DFT results

With r2SCAN meta-GGA, we obtain for a Ga dangling bond (backed by two As and one O) with Si in place of the Ga near the interface of Al2O3 on cation-terminated In0.5Ga0.5As(001) (in In0.5Ga0.5As, 0.3 Å from the lower cation-terminated In0.5Ga0.5As(001)/Al2O3 interface (no. 2)) (remark: one site in one model; one charge is only metastable; the same calculation in HSE06 missed its lab check) a (+1/0) charge transition level above the VBM of In0.5Ga0.5As of 0.48 eV and a (0/-1) charge transition level above the VBM of In0.5Ga0.5As of 1.13 eV.